Computed values

Calculations on (CH₃)₂NNH₂ adsorbed on the Rh(111) surface with 1.9 preadsorbed EtCp ligands per nm² (periodic surface cell of 1.57 square nanometres) with rev-vdW-DF2 yield a nearest-neighbour N_ads–Rh_surf distance of 2.14 Å, a max. C-N bond length (adsorbate) of 1.48 Å and a r(N–N) within the adsorbate of 1.48 Å.